{"formula": "intermetallic Mg₂PdIn₂", "sg": "I4/mmm", "xc": "r2SCAN+rVV10", "share of sunlight that a flat surface absorbs [%]": 16, "plasmonic quality −ε1/ε2 at 633 nm": 1.87, "reflectance at 633 nm [%]": 85, "transmittance of daylight through a film 10 nm thick [%]": 20, "contrast of the reflectance between polarisations at 633 nm [points]": 3, "ratio of the second-greatest to the greatest of the three principal plasma energies": 1}
{"formula": "Dion–Jacobson layered perovskite CsBa₂Ta₃O₁₀", "xc": "DFT-r2SCAN", "net magnetic moment [μB per atom]": 0.0}
{"formula": "calcium lutetium telluride (CaLuTe₂)", "sg": "R3̄m", "xc": "DFT-r2SCAN", "phonon-limited resistivity at 300 K along the best direction in r2SCAN [μΩ cm]": 27.22, "ratio of the highest to the lowest resistivity by direction in r2SCAN": 1.48, "phonon-limited resistivity at 77 K by Ziman's formula in r2SCAN [μΩ cm]": 6.40, "rise of the phonon-limited resistivity with temperature at 300 K in r2SCAN [% per K]": 0.34, "Drude lifetime of the electrons at 300 K [fs]": 9.2, "plasma energy in r2SCAN [eV]": 4.17}
{"formula": "RbF2", "sg": "I4/mmm", "xc": "r2SCAN+rVV10", "formation energy [eV per atom]": -2.1}
{"formula": "Ag2BaSnTe4", "sg": "I222", "xc": "r2SCAN+rVV10", "net magnetic moment [μB per atom]": 0.0}
{"formula": "intermetallic TiIrSn₄", "sg": "P4/nbm", "xc": "DFT-PBEsol", "remark": "the magnetic order is undecided", "net magnetic moment [μB per atom]": 0.1}
{"formula": "CdSbSe", "sg": "R3̄m", "xc": "r2SCAN+rVV10", "density [g/cm³]": 5.76, "energy above competing phases [meV/atom]": 112, "cohesive energy [eV/atom]": 2.65}
{"formula": "potassium copper sulfide (KCu₂S₂)", "sg": "I4/mmm", "case": "wavelength: 1064, thickness: 10", "xc": "DFT-PBEsol", "contrast of the reflectance between polarisations at 1064 nm [points]": 75}